Simulation summary

When In3SnO6 (P-1) is calculated with r2SCAN+rVV10, the theoretical density is 6.98 g/cc, the formation energy ΔE_cp relative to the most competing phases is 81 meV/atom and the cohesion energy is 4.64 eV per atom.